{"compound": "BaMnSO", "space_group": "P21/m", "system": "+1% biaxial strain in the (010) plane", "method": "AK13", "max. atomic spin moment ms [μ_B]": 4.339}
{"compound": "monoclinic TiCrNaS4", "space_group": "Cm", "system": "at p = 10 GPa", "method": "HSE06", "max. atomic spin moment ms [μ_B]": 2.817}
{"compound": "trigonal VInCaF6", "space_group": "P312", "system": "[0001] axis strained uniaxially by -2.25%", "method": "r2SCAN+rVV10", "max. atomic spin moment ms [μ_B]": 1.647}
{"compound": "trigonal V2ZrS3Se3", "space_group": "P3m1", "method": "M06-SX", "max. atomic spin moment ms [μ_B]": 1.422}
{"compound": "Ba2ErPO6", "space_group": "Fm-3m", "method": "sX-LDA", "max. atomic spin moment ms [μ_B]": 2.916}
{"compound": "RuNO2F6", "space_group": "Cmmm", "system": "at 6 GPa", "method": "optPBE-vdW", "max. atomic spin moment ms [μ_B]": 2.061}
{"compound": "trigonal VZrBr6", "space_group": "P-31m", "system": "at p = 3 GPa", "method": "LDA+U", "max. atomic spin moment ms [μ_B]": 2.495}
{"compound": "NaLi2MoF6", "space_group": "R-3", "method": "optB88-vdW", "max. atomic spin moment ms [μ_B]": 2.538}
{"compound": "triclinic Cu3V2O8 (copper(II) orthovanadate)", "space_group": "P-1", "method": "r2SCAN", "max. atomic spin moment ms [μ_B]": 0.687}
{"compound": "V2Se2BrCl", "space_group": "Pm", "method": "mTASK", "max. atomic spin moment ms [μ_B]": 2.321}
{"compound": "Mg2MnI6", "space_group": "C2/m", "system": "on the lattice of Mg2CaI6", "method": "LDA", "max. atomic spin moment ms [μ_B]": 4.729}
{"compound": "rhombohedral VTiO3", "space_group": "R3c", "method": "r2SCAN+rVV10", "remark": "not the ground state", "max. atomic spin moment ms [μ_B]": 2.020, "enthalpy of mixing ΔH_mix from the R-3c end members V2O3 and Ti2O3 [meV per atom]": -55.01}
{"compound": "RbNiBiF6", "space_group": "P3", "method": "HSE06", "max. atomic spin moment ms [μ_B]": 1.794}
{"compound": "VSTe", "space_group": "R-3m", "method": "HISS", "max. atomic spin moment ms [μ_B]": 1.759}
{"compound": "tetragonal VBa3Se5", "space_group": "I4/mcm", "method": "M06-2X", "max. atomic spin moment ms [μ_B]": 1.220}
{"compound": "tetragonal FeO2 (iron dioxide)", "space_group": "P4_2nm", "system": "[100] axis strained uniaxially by +0.8%", "method": "HSE06", "max. atomic spin moment ms [μ_B]": 1.880}
{"compound": "cubic MnPb2TeO6", "space_group": "Fm-3m", "method": "LDA+U", "remark": "not the ground state", "max. atomic spin moment ms [μ_B]": 4.468}
{"compound": "tetragonal Mn4Fe", "space_group": "I4/m", "system": "lattice fixed to that of FeNi4", "method": "r2SCAN", "max. atomic spin moment ms [μ_B]": 2.284}
{"compound": "monoclinic GdTaO4 (gadolinium orthotantalate)", "space_group": "P2/c", "method": "M06-SX", "max. atomic spin moment ms [μ_B]": 6.889}
{"compound": "orthorhombic AlCrS3", "space_group": "Cmc2_1", "system": "lattice fixed to that of CrAlSe3", "method": "LDA", "max. atomic spin moment ms [μ_B]": 2.776}
{"compound": "trigonal Co2BaF6", "space_group": "P-31m", "system": "[11-20] axis strained uniaxially by +0.8%", "method": "r2SCAN0", "max. atomic spin moment ms [μ_B]": 2.818}
{"compound": "CsOsF6", "space_group": "R-3", "method": "r2SCAN", "max. atomic spin moment ms [μ_B]": 1.675}
{"compound": "Sr2RuAlO6", "space_group": "Fm-3m", "method": "MS1", "remark": "not the ground state", "max. atomic spin moment ms [μ_B]": 1.940}
{"compound": "trigonal Mn2ZrO6", "space_group": "P-31m", "system": "at p = 2.5 GPa", "method": "PBEsol", "remark": "not the ground state", "max. atomic spin moment ms [μ_B]": 2.482}